* amorphous In-Ga-Zn oxide (In:Ga:Zn = 1:3:6), O atom (neighbours Zn at 1.92 Å (which has 4 O), Zn at 2.00 Å (5 O), In at 2.02 Å (4 O); 2.41 Å from the defect) at an O vacancy with one H 2.9 Å away (charge -1; as H on metal; the missing O was bonded to 1 Ga and 2 Zn; the metals nearest to the vacant site are Ga at 1.5 Å, Zn at 1.7 Å, Zn at 1.8 Å, Zn at 2.7 Å and Ga at 3.3 Å): LAK ΔSCF on r2SCAN geometries (remark: not checked against measurements; a learned potential made the glass; metals trap two of the electrons, and in HSE06 such forms are almost never as stable as charge +1; without the cell's charged background, about 0.2 eV higher per unit of positive charge) O 1s binding energy relative to the average for oxygen in the defect-free film -0.71 eV
* bare bixbyite Y2O3(111), O atom (in C2H5O; bonded to C, and to 2 Y of the surface) of reacted EtOH (split into C2H5O (on Y) and H (on O)), coverage 0.52 per nm²: r2SCAN ΔSCF on r2SCAN+rVV10 geometries (remark: not checked against measurements; other products may be lower) O 1s chemical shift relative to O bonded to H and C in ethanol vapour -3.31 eV, initial-state part of the O 1s shift (relative to O bonded to H and C in gaseous EtOH) -0.82 eV, final-state (screening) part of the O 1s shift (relative to O bonded to H and C in gaseous EtOH) -2.49 eV
* Al2O3/Si(001), O atom (bonded to 3 Al at 1.80 to 1.90 Å; 1.4 Å from the defect's centre; 4.7 Å into the amorphous Al2O3 from the interface) at an O vacancy (charge +2; 4.3 Å into the amorphous Al2O3 from the interface) in a stack: r2SCAN ΔSCF on HSE06 geometries (remark: atoms' shifts narrowly missed their lab check; one small model of the interface; includes a wider rearrangement of the stack; an unsure alignment) O 1s core-level shift relative to the same atom in the defect-free structure 0.95 eV
* H–Si(100)(2×1) with one Si–H bond per dimer atom, O atom (in C5H6F3O2; bonded to C, and to Si of the surface; accepting an H bond from O) of reacted trifluoroacetylacetone (enol) (turned into C5H6F3O2 (with H from the slab, on Si)), adsorbed at a surface density of 0.85 × 10¹⁴ per cm²: PBEsol ΔSCF on r2SCAN+rVV10 geometries (remark: not checked against measurements; other products may be lower) core-level O 1s binding-energy shift (relative to O bonded to C in gaseous Htfac) -1.22 eV
* a-InGaZnO (In:Ga:Zn = 2:3:1), O atom (neighbours Ga at 1.89 Å (which has 4 O), Zn at 1.93 Å (3 O), In at 2.24 Å (5 O), In at 2.32 Å (5 O); 3.08 Å from the defect) at an O vacancy with one H 6.0 Å away (charge -1; as H on metal; the missing O was bonded to 1 In and 2 Ga; the metals nearest to the vacant site are In at 2.0 Å, Zn at 2.3 Å, Ga at 2.5 Å, Ga at 3.0 Å and In at 3.1 Å): LAK ΔSCF on r2SCAN geometries (remark: not checked against measurements; a learned potential made the glass; it may ionize in a larger cell; metals trap two of the electrons, and in HSE06 such forms are almost never as stable as charge +1; without the cell's charged background, about 0.2 eV higher per unit of positive charge) O 1s binding energy relative to the average for oxygen in the defect-free film 0.83 eV
* pristine Mo(110), O atom (bonded to C, and to 3 Mo of the surface) of intact adsorbed Ru(acac)3, adsorbed at a surface density of 0.65 × 10¹⁴ per cm²: PBEsol ΔSCF on r2SCAN+rVV10 geometries (remark: not checked against measurements; partly dissociated, with a bond stretched by over 18%; at best metastable, as a reacted form is lower) work-function-corrected O 1s binding energy shift vs. O with 2 bonded H neighbours in H2O vapour (Φ of the adsorbate-free surface added) -2.88 eV
* La2O3(0001) (hexagonal phase, clean surface), surface O atom (bonded to 4 La; 0.7 Å below the adsorbate-free surface's top heavy atom) beside intact adsorbed hexafluoroacetylacetone (enol), adsorbed at a surface density of 0.83 × 10¹⁴ per cm²: HSE06 ΔSCF on r2SCAN+rVV10 geometries (remark: its lab check passed, but had no case like this; the substrate's O line converged slowly; a little less sure, as it converged slowly) ΔE_B(O 1s) relative to the substrate line -0.07 eV
* amorphous In-Ga-Zn oxide (In:Ga:Zn = 3:1:2), O atom (neighbours Ga at 1.90 Å (which has 4 O), Zn at 2.06 Å (4 O), In at 2.10 Å (6 O), In at 2.45 Å (6 O); 3.74 Å from the defect) at interstitial H (charge -1; as H on metal; nearest metals Zn at 1.7 Å, In at 1.8 Å, In at 2.8 Å, In at 2.8 Å and Ga at 3.4 Å): HSE06 ΔSCF on r2SCAN geometries (remark: not checked against measurements; a learned potential made the glass; usually not the lowest form at this charge; without the cell's charged background, about 0.2 eV higher per unit of positive charge) O 1s binding energy relative to the average for oxygen in the defect-free film -0.25 eV